Formula	Space group	System	Method	ΔH_f [eV/atom]
YBiO3	P-3m1	2 + 2 superlattice	r²SCAN	-2.53
TiRhCu4	F-43m	-	r²SCAN	-0.19